Computed values

[CCSD(T)//PBE0-D3(BJ)] gas-phase reaction SiMe2Cl2 → SiMe2Cl + Cl: bond dissociation energy at 298 K (as an enthalpy) = 476.1 kJ mol⁻¹
[ωB97M(2)//PBE0-D3(BJ)] gas-phase reaction Ga(MeCp)3 → Ga(MeCp)2 + MeCp (remark: not checked against measurements): bond dissociation energy at 298 K (as an enthalpy) = 251.3 kJ mol⁻¹
[ωB97M-V//PBE0-D3(BJ)] gas-phase reaction Y(OiPr)3 → Y(OiPr)2 + OiPr (remark: not checked against measurements): bond dissociation energy at 298 K (as an enthalpy) = 468.2 kJ mol⁻¹, ΔG_rxn at 298 K and 1 bar = 420 kJ mol⁻¹, ΔG_rxn at 500 K and 1 bar = 384 kJ mol⁻¹, ΔG_rxn at 700 K and 1 bar = 348 kJ mol⁻¹
[r²SCAN-D4//PBE0-D3(BJ)] gas-phase reaction WCl5(OH2) → WCl5 + H2O (remark: this method missed its lab check; spin-orbit coupling is treated only roughly): bond dissociation energy at 298 K (as an enthalpy) = 61.2 kJ mol⁻¹
[ωB97M-V//PBE0-D3(BJ)] gas-phase reaction Al(OH)3 → Al(OH)2 + OH (remark: not checked against measurements): bond dissociation energy at 298 K (as an enthalpy) = 542.5 kJ mol⁻¹, ΔG_rxn at 298 K and 1 bar = 495 kJ mol⁻¹, ΔG_rxn at 500 K and 1 bar = 463 kJ mol⁻¹, ΔG_rxn at 700 K and 1 bar = 431 kJ mol⁻¹
[ωB97M(2)//PBE0-D3(BJ)] gas-phase reaction BH2I → BH2 + I (remark: not checked against measurements): bond dissociation energy at 298 K (as an enthalpy) = 362.0 kJ mol⁻¹
[r²SCAN-D4//PBE0-D3(BJ)] gas-phase reaction Ru(C6H6)(cod) → Ru(cod) + C6H6, cod: 1,5-cyclooctadiene (remark: not checked against measurements): bond dissociation energy at 298 K (as an enthalpy) = 241.7 kJ mol⁻¹
[r²SCAN-D4//PBE0-D3(BJ)] gas-phase reaction YCp2(SiMe3) → YCp2 + SiMe3 (remark: not checked against measurements): bond dissociation energy at 298 K (as an enthalpy) = 225.6 kJ mol⁻¹
[CCSD(T)//PBE0-D3(BJ)] gas-phase reaction ZnMe(NHMe) → ZnMe + NHMe (remark: not checked against measurements): bond dissociation energy at 298 K (as an enthalpy) = 332.0 kJ mol⁻¹
[r²SCAN-D4//PBE0-D3(BJ)] gas-phase reaction BiMe2(SMe) → BiMe2 + SMe (remark: not checked against measurements): bond dissociation energy at 298 K (as an enthalpy) = 216.7 kJ mol⁻¹
[CCSD(T)//PBE0-D3(BJ)] the gas-phase reaction GeMe3(OtBu) → GeMe3 + OtBu (remark: not checked against measurements): bond dissociation energy at 298 K (as an enthalpy) = 402.1 kJ mol⁻¹
[PBE0-D3(BJ)] the gas-phase reaction ZnCl(dmp) → ZnCl + dmp, dmp: 3-dimethylaminopropyl (remark: not checked against measurements): bond dissociation energy at 298 K (as an enthalpy) = 334.1 kJ mol⁻¹, reaction entropy ΔSr (298 K, 1 bar) = 190 J/(mol K)